DFT results

[HSE06+D3(BJ)] ZnBi2Te [R3m]: formation energy per atom = -0.13 eV per atom
[DFT (PBEsol)] NbCo4Ru5 [P4/mmm]: crystallographic density D_x = 11.07 g cm⁻³, average nearest-neighbor distance = 2.536 Å, a = 2.613 Å, lattice parameter c = 18.32 Å, mean first-shell distance at the Ru site = 2.543 Å
[r2SCAN meta-GGA] Ba3HfSnO7 [I4mm]: mean atomic volume = 15.6 Å3/atom
[HISS] Lu2Ni2O7 [Fd-3m]: calculated VBM–CBM gap = 2.41 eV
[r2SCAN meta-GGA] Pt2Zn4GaSi [P-6m2]: mean atomic volume = 15.3 Å3/atom
[r2SCAN meta-GGA] Ti3Co7 [C2/m], at p = 5 GPa: density of states within about 0.2 eV of the Fermi energy = 0.862 states/eV per atom
[DD-RSH-CAM] C8O4Te2 [Pnnm]: calculated VBM–CBM gap = 2.44 eV
[DFT (PBEsol)] Pt3Ni [P63/mmc], at p = 8 GPa: net magnetization = 0.25 μB per atom